Simulation summary

CaCl2 (P4_2/mnm, no. 136); DFT-r2SCAN; total magnetic moment per atom: 0.0 μB/atom
VCs3Te3Se (Pnma, no. 62); r2SCAN+rVV10; cell volume per atom: 42 Å³ per atom
Sn3HfO8(201) slab (P2/m, no. 10); DFT-r2SCAN; E_surf: 1.4 J/m^2
Sc3Te2Se (R-3m, no. 166), start: r²SCAN; G0W0@r2SCAN; hot-electron lifetime at 2 eV (G0W0): 2.0 fs; G₀W₀ IMFP for 2 eV electrons: 0.4 nm; τh at 2 eV (G₀W₀): 15.5 fs; G0W0 hole inelastic mean free path at 2 eV: 7.4 nm; G₀W₀ IMFP for 5 eV electrons: 0.5 nm
BeZn4O5 (P2_1, no. 4); DFT-r2SCAN; heat of formation: -1.9 eV/atom
MnNaB4 (Pbam, no. 55); DFT-r2SCAN; computed electronic band gap: 0.0 eV
Mg6MnO8 (Fm-3m); DFT-HSE06; max. atomic moment: 2.64 μ_B; magnetization: 0.00 T; E(lowest non-FM order) − E(FM): -2 meV per magnetic atom
SnMg3 (Pm-3m, no. 221); r2SCAN, for the best-conducting or the mean polarisation (remark: above a zero of ε1 at 1.03 eV that is too damped to count); lowest plasmon energy (best-conducting or mean polarization): 12.46 eV